La2ScFeO6 [Pm]
functional: PBEsol
average distance from the Fe site to its 5 nearest neighbors: 1.961 Å

FeBi2SnO6 [Cm]
functional: PBE
remark: not the ground state
average distance from the Fe site to its 5 nearest neighbors: 2.120 Å